ωB97X-D3(BJ) gives gaseous Sn(NH2)4⁺ (doublet, cation of: tetraamidotin) a shortest Sn–N bond length (central atom to ligand) of 1.964 Å, a center-to-ligand d_max(Sn–N) of 2.240 Å, a min ∠N-Sn-N of 95 ° and a largest nitrogen–tin–nitrogen bond angle of 121 °. PBE0-D3(BJ) predicts that gaseous Sn(NiPr2)4 has a shortest center-to-ligand Sn-N distance of 2.038 Å, a longest Sn–N coordination distance at the Sn center of 2.050 Å, an IAO atomic charge at the Sn center of 1.41 e and a Bader charge of the central Sn atom of 2.17 e. ωB97X-D3(BJ) predicts that gaseous Sn(NMe2)2⁺ (doublet, cation of: bis(dimethylamido)tin) has a shortest Sn–N bond length (central atom to ligand) of 1.980 Å, a center-to-ligand d_max(Sn–N) of 2.277 Å and an angle subtended at Sn by two N atoms of 92 °. ωB97X-D3(BJ) gives gaseous Sn(NEtMe)4 (name: tetrakis(ethylmethylamido)tin) a shortest Sn–N bond length (central atom to ligand) of 2.006 Å, a center-to-ligand d_max(Sn–N) of 2.028 Å, a min ∠N-Sn-N of 105 ° and a largest nitrogen–tin–nitrogen bond angle of 112 °.